Computed values

## corundum (aluminum oxide), P<sub>O</sub>, net spin 0 μB at charge +7 and 1 μB at charge +6
HSE06 results
remark: it has rearranged away from the named sites; one charge is never the lowest (negative U); the same atoms are lower as another defect; an unsure charge correction; such values missed their lab check
full width at half maximum of the emission band at 0 K for electron capture at charge +7: 0.71 eV
spectral width of the emission at T = 0 K (h⁺ capture, initial q = +6): 0.79 eV

## the aqueous cleavage of the Ge-F bond of [GeF4-F]⁻ by acid hydrolysis with H3O⁺, 3 further explicit waters, etchant at 1 mol/L, associative path
ωB97M-V/SMD//B3LYP-D4 results
remark: this method missed its lab check
electronic energy ΔE of the prereaction complex referenced to the free reactants: -36.4 kJ mol⁻¹
electronic energy of INT (adduct) relative to infinitely separated reactants: -72.7 kJ mol⁻¹
E<sub>el</sub>(TS2, Ge–F breaking and 2 H transfers) − E<sub>el</sub>(separated reactants): -7.1 kJ mol⁻¹
ΔE<sub>el</sub>(separated reactants → product complex): -52.6 kJ mol⁻¹

## Cu impurity at the Σ7 (321)[-111] symmetric tilt grain boundary of face-centered cubic Al, one solute atom per 1.19 nm²
GGA-PBEsol results
remark: only its sign in r2SCAN was checked against measurements
Rice-Wang strengthening energy per solute atom (positive = strengthening, negative = embrittling), solute left at its as-cleaved site: 0.33 eV

## beryllium selenide (BeSe) in F-43m, shear displacement of 1/2[1-10] across the (110) slip plane
r²SCAN results
remark: not checked against measurements; the true top may lie between two points
unstable stacking fault energy γ<sub>usf</sub> with in-plane relaxation also allowed: 1087 mJ/m²
position of the unstable stacking fault as a fraction of the slip vector (normal and lateral relaxation): 0.5

## gaseous SnF4(OH2), name: aquatetrafluorotin
ωB97X-D3(BJ) results
zero-point energy: 0.918 eV
min. harmonic vib. freq.: 93 cm-1
maximum harmonic vibrational wavenumber: 3884 cm-1

## anatase TiO<sub>2</sub> co-doped with 1 Ba substituting for Ti and 2 interstitial H per 8 formula units, lowest arrangement found, stress-free, space group Cm, the ideal anatase cell's axes a ≤ b, single domain at 0 K and fixed strain
r2SCAN+rVV10 with PBEsol's Born charges and ε∞ results
remark: this method missed its lab check
large-signal permittivity along a over ±1 MV/cm: 46.8
induced polarization P<sub>ind</sub> (1 MV/cm, E ∥ a): 4.05 μC cm⁻²
volumetric energy density on charging to 1 MV cm⁻¹ along a: 2.01 J/cm³

## methylated amorphous SiO2 (a model of SiOCH), with 2.8 Si-CH3 and 1.4 OH per nm², carrying the product of O-H* + Ru(C6H6)(chd) → O-Ru(C6H6)(chd·H)*, reaction Ru(C6H6)(chd·H)* + H2 → RuH(C6H6)* + chd·H2, 1.45 nm² cell, gas at 10 Pa
transition-state theory on HSE06-D3(BJ)//r2SCAN+rVV10 results
remark: not checked against measurements; a lower path may exist; an unconfirmed saddle; one patch of a glass that a learned potential made; the saddle may be that of another motion; the slab may have a lower form; with estimated vibrations
log10(net TOF / s⁻¹) at 150 °C, without competing reactions: -12.8
log10(net TOF / s⁻¹) at 250 °C, without competing reactions: -9.5
log10(net TOF / s⁻¹) at 350 °C, without competing reactions: -7.3
log10(net TOF / s⁻¹) at 450 °C, without competing reactions: -5.6

## water-induced Ta–O bond scission in aqueous TaO(OH)<sub>2</sub>-OTaO(OH)<sub>2</sub> (a molecular model of Ta<sub>2</sub>O<sub>5</sub>), 3 further explicit waters, in pure water, hydrolysis
PBE0-D3(BJ)/SMD//B3LYP-D4 results
remark: this method missed its lab check; includes the metal's uptake of water; the metal may hold too few waters; forms with a further bridge, which can be much lower, were left out
Gibbs free energy of association of the separated reactants into the reactant complex at 25 °C: -52.8 kJ mol⁻¹
activation free energy ΔG‡ for breaking the Ta-O bond at 25 °C (referenced to infinitely separated reactants): 4.3 kJ mol⁻¹
free energy of the product complex with respect to the isolated reactants at 25 °C: -33.8 kJ mol⁻¹

## AlN (wurtzite), Ca content 16.7% and Zr content 16.7% of cation sites, (0001) film at +3% biaxial strain, one quasi-random Al32Ca8Zr8N48 cell, single domain
r2SCAN+rVV10 results
remark: not checked against measurements
stress-form piezoelectric constant (e33): 2.55 C/m²
stress-form piezoelectric constant (e31): -0.46 C/m²
stress-form piezoelectric constant (e15): -0.12 C/m²
clamped-film piezoelectric coefficient e<sub>31</sub>,f: -2.03 C/m²

## Si at the Σ13 (31-40)[0001] symmetric tilt grain boundary in hcp Ru, one solute atom per 0.83 nm²
RPBE results
remark: only its sign in r2SCAN was checked against measurements; the host has moments that may be an artifact
Rice-Wang strengthening energy per solute atom (positive = strengthening, negative = embrittling), solute left at its as-cleaved site: -0.08 eV

## wurtzite AlN doped with 16.7% La on the cation sites, with the dopants aligned in continuous columns along the c axis, stress-free, Al40La8N48 cell
HSE06 results
remark: this method missed its lab check
theoretical E<sub>gap</sub> (counting any defect levels): 3.74 eV

## OH-covered Cu<sub>2</sub>O(100) (5.6 bridging OH per nm²), a model for native Cu oxide, reaction [C2H5O]* + HfCl4 → Cl* + [C2H5O]HfCl3 at a full inhibitor layer of ethanol (bound by EtOH + OH* → C2H5O* + H2O; 5.6 per nm²), 1.43 nm² cell, gas at 10 Pa
transition-state theory on rev-vdW-DF2//r2SCAN+rVV10 results
remark: not checked against measurements; a higher saddle may lie on the way; an unconfirmed saddle; other bonds change too; the separated products may be too high; with estimated vibrations
log10(net TOF / s⁻¹) at 150 °C, without competing reactions: -9.1
log10(net TOF / s⁻¹) at 250 °C, without competing reactions: -7.4
log10(net TOF / s⁻¹) at 350 °C, without competing reactions: -6.2